Computed values

r2SCAN on r2SCAN+rVV10 geometries predicts that a surface Cu atom (bonded to 9 Cu, and to Cl of the adsorbate; level with the adsorbate-free surface's top heavy atom; one of 9 alike) beside the adsorbed product of the step MoCl3* → MoCl2* + Cl* (earlier: MoCl5 dissociates at its bond to Cl, then the fragment gives Cl to the face) on bare Cu(111) (coverage 1.14 per nm²) (remark: the product may have lower forms) has a Bader charge of Cu (ground state) of 0.15 e, a Bader charge of Cu (with the core hole, counting its charge) of 0.65 e and a range of the initial-state Cu 2p3/2 shifts over the like atoms (highest less lowest) of 0.14 eV.